Q: What does PET-OMat-S (machine-learned potential) give for tetragonal NiAgIn4 [P4/mmm] (remark: without LO-TO splitting)?
A: The highest-frequency Γ mode without LO–TO splitting is 172 cm-1.